Calculated properties

the gas-phase dissociation InMe(OH2) → In(OH2) + CH3 | ωB97M-V//ωB97X-D3(BJ) (remark: not checked against measurements) | bond dissociation energy at 0 K: 2.34 eV
gas-phase dissociation Ta(CH2Ph)Cl4 → TaCl4 + CH2Ph | PBE0-D3(BJ)//ωB97X-D3(BJ) (remark: not checked against measurements) | bond dissociation energy at 0 K: 1.99 eV
the gas-phase dissociation Ga(SH)3 → Ga(SH)2 + SH | ωB97M-V//ωB97X-D3(BJ) (remark: not checked against measurements) | bond dissociation energy at 0 K: 3.44 eV
the gas-phase dissociation PbF → Pb + F | r²SCAN-D4//ωB97X-D3(BJ) (remark: not checked against measurements; an atom's spin-orbit lowering may be too small) | bond dissociation energy at 0 K: 4.18 eV
gas-phase dissociation Zn(tBu)2 → Zn(tBu) + tBu | B2GP-PLYP-D3(BJ)//ωB97X-D3(BJ) (remark: not checked against measurements) | bond dissociation energy at 0 K: 2.36 eV
the gas-phase dissociation SbFCl → SbF + Cl | r²SCAN-D4//ωB97X-D3(BJ) (remark: not checked against measurements) | bond dissociation energy at 0 K: 3.40 eV
gas-phase dissociation BH(OEt) → B(OEt) + H | PBE0-D3(BJ)//ωB97X-D3(BJ) (remark: not checked against measurements) | bond dissociation energy at 0 K: 2.51 eV
gas-phase dissociation Ru(CO)3(NCMe) → Ru(CO)3 + MeCN, NCMe: acetonitrile | r²SCAN-D4//ωB97X-D3(BJ) (remark: not checked against measurements) | bond dissociation energy at 0 K: 1.53 eV
gas-phase dissociation W(NtBu)2(NMe2) → W(NtBu)(NMe2) + NtBu | PBE0-D3(BJ)//ωB97X-D3(BJ) (remark: not checked against measurements; a ground state's spin is unsure) | bond dissociation energy at 0 K: 5.65 eV
gas-phase dissociation InMe2(GeH3) → InMe2 + GeH3 | CCSD(T)//ωB97X-D3(BJ) (remark: not checked against measurements) | bond dissociation energy at 0 K: 2.65 eV
the gas-phase dissociation Zn(O2CH) → Zn + O2CH | CCSD(T)//ωB97X-D3(BJ) (remark: not checked against measurements) | bond dissociation energy at 0 K: 2.37 eV
F atom loss from gaseous BFBr$_{2}$ to form BBr$_{2}$ | PBE0-D3(BJ)//ωB97X-D3(BJ) (remark: not checked against measurements) | bond dissociation energy at 0 K: 6.84 eV
gas-phase dissociation ScCl2(OMe) → ScCl2 + OCH3 | r²SCAN-D4//ωB97X-D3(BJ) (remark: not checked against measurements) | bond dissociation energy at 0 K: 4.99 eV
InH$_{3}$(NH$_{3}$)(g) dissociating to InH$_{3}$(g) and NH$_{3}$(g) | CCSD(T)//ωB97X-D3(BJ) (remark: not checked against measurements) | bond dissociation energy at 0 K: 0.73 eV
the gas-phase dissociation RhF → Rh + F | r²SCAN-D4//ωB97X-D3(BJ) (remark: not checked against measurements; an electronic state is unsure; a ground state's spin is unsure; an atom's spin-orbit lowering may be too small) | bond dissociation energy at 0 K: 4.03 eV
Br atom loss from gaseous SnFBr$_{3}$ to form SnFBr$_{2}$ | r²SCAN-D4//ωB97X-D3(BJ) (remark: not checked against measurements) | bond dissociation energy at 0 K: 2.94 eV
F atom loss from gaseous NbF$_{3}$Cl$_{2}$ to form NbF$_{2}$Cl$_{2}$ | PBE0-D3(BJ)//ωB97X-D3(BJ) (remark: not checked against measurements) | bond dissociation energy at 0 K: 4.74 eV
the gas-phase dissociation SiH3(OiPr) → SiH2(OiPr) + H | ωB97M-V//ωB97X-D3(BJ) (remark: not checked against measurements) | bond dissociation energy at 0 K: 3.93 eV
GaF(OH)$_{2}$(g) dissociating to GaF(OH)(g) and OH(g) | ωB97M-V//ωB97X-D3(BJ) (remark: not checked against measurements) | bond dissociation energy at 0 K: 4.24 eV
gas-phase dissociation CuCp(OH) → CuCp + OH | B2GP-PLYP-D3(BJ)//ωB97X-D3(BJ) (remark: not checked against measurements; the double hybrid and the other functionals disagree) | bond dissociation energy at 0 K: 2.16 eV
Ti(NH$_{2}$) → Ti + NH$_{2}$ (gas phase) | B2GP-PLYP-D3(BJ)//ωB97X-D3(BJ) (remark: not checked against measurements; a ground state's spin is unsure) | bond dissociation energy at 0 K: 3.23 eV
gas-phase dissociation SiMe(OMe) → SiMe + OCH3 | PBE0-D3(BJ)//ωB97X-D3(BJ) (remark: not checked against measurements) | bond dissociation energy at 0 K: 4.47 eV
gas-phase dissociation Hf(NH2)(NMe2)3 → Hf(NMe2)3 + NH2 | PBE0-D3(BJ)//ωB97X-D3(BJ) (remark: not checked against measurements) | bond dissociation energy at 0 K: 4.47 eV
gas-phase dissociation Zr(NH2)2(NMe2) → Zr(NH2)2 + NMe2 | CCSD(T)//ωB97X-D3(BJ) (remark: not checked against measurements; a ground state's spin is unsure) | bond dissociation energy at 0 K: 4.12 eV